mTASK predicts that cubic AtBaNaO6Sr (F-43m) has an electron effective mass m* of 0.65 mₑ.
r²SCAN+D3(BJ) gives trigonal ClFO6P2Te (P3) an electron effective mass m* of 1.18 mₑ.
WC gives monoclinic BeCdHgTe3 (Cm) an electron effective mass m* of 0.07 mₑ.
PBEsol gives tetragonal OSZn2 (I-42d) an electron effective mass m* of 0.15 mₑ.
N12 gives orthorhombic AlIn4P4Sb (Imm2) an electron effective mass m* of 0.06 mₑ.
PBEsol gives orthorhombic Ag2Sc2Se3Sr2Te3 (Amm2) an electron effective mass m* of 0.66 mₑ.
LDA gives monoclinic Br2Cl6NbTa (C2) an electron effective mass m* of 1.29 mₑ.
HSE06+D3 gives rhombohedral boron monoselenide (R3m) an electron effective mass m* of 0.36 mₑ.
PBEsol+D3 predicts that a sheet of AsSeCl (C2/m) (1 layer) (remark: doubtful) has an electron effective mass m* of 0.26 mₑ.
rVV10 predicts that Ca2Mn3ReO16 (Cm) has an electron effective mass m* of 2.29 mₑ.
r²SCAN+D4 predicts that Ca10N4Se3S (P1) has an electron effective mass m* of 0.35 mₑ.
PBEsol gives monoclinic ordered GaP0.8Sb0.2 (Cm) an electron effective mass m* of 0.25 mₑ.
r²SCAN gives AgZnVO4 (I-4) an electron effective mass m* of 1.49 mₑ.
HSE06+D3(BJ) gives trigonal I2La2Pb (P-3m1) an electron effective mass m* of 0.30 mₑ.
TASK gives monoclinic Ag6AsPSe8 (Pm) an electron effective mass m* of 0.27 mₑ.
HSE06 predicts that Li6TaNb4VCo6Al6 (P1) has an electron effective mass m* of 1.50 mₑ.
vdW-DF3-opt1 predicts that trigonal Ca2I6Pb (P-31m) has an electron effective mass m* of 0.92 mₑ.
rVV10 gives a sheet of monoclinic ordered WS1.5Te0.5 (C2/m) (layer number N = 1) an electron effective mass m* of 0.46 mₑ.
r²SCAN+D3(BJ) predicts that trigonal O6Pd2Zr (P-31m) (remark: doubtful) has an electron effective mass m* of 0.85 mₑ.
HSE06+D3(BJ) gives orthorhombic Br3Ca4ClF2H2 (Fmm2) an electron effective mass m* of 0.53 mₑ.
rVV10 gives a sheet of ThNAt (P4/nmm) (3 layers) an electron effective mass m* of 0.58 mₑ.
SG4 gives a sheet of orthorhombic scandium oxide chloride (Pmmn) (layer count 2) an electron effective mass m* of 1.19 mₑ.
vdW-DF-cx predicts that Cu2SnCl6 (R-3) has an electron effective mass m* of 0.32 mₑ.
r²SCAN+D3(BJ)-ATM predicts that trigonal GeInS3 (P-31m) has an electron effective mass m* of 0.21 mₑ.
r²SCAN predicts that orthorhombic ordered PbSe0.8Te0.2 (Immm) (remark: doubtful) has an electron effective mass m* of 0.16 mₑ.
rVV10 predicts that V2MnBr6 (C2/m) (remark: not the ground state; doubtful) has an electron effective mass m* of 1.82 mₑ.
r²SCAN predicts that orthorhombic AsCs2Tl (Amm2) has an electron effective mass m* of 0.68 mₑ.
PBEsol predicts that Ba3RaTe4 (Pm-3m) has an electron effective mass m* of 0.36 mₑ.
r²SCAN-L gives Ca5As4P4 (C2/m) an electron effective mass m* of 0.50 mₑ.
vdW-DF2 gives monoclinic Br2HfI4Tl2 (C2/m) an electron effective mass m* of 1.35 mₑ.
mBEEF gives a sheet of monoclinic Hf3S5Se3Ti (Cm) (layer count 2) an electron effective mass m* of 0.59 mₑ.
r²SCAN+D3(BJ) gives a sheet of SbAt3 (R-3) (2 layers) an electron effective mass m* of 0.25 mₑ.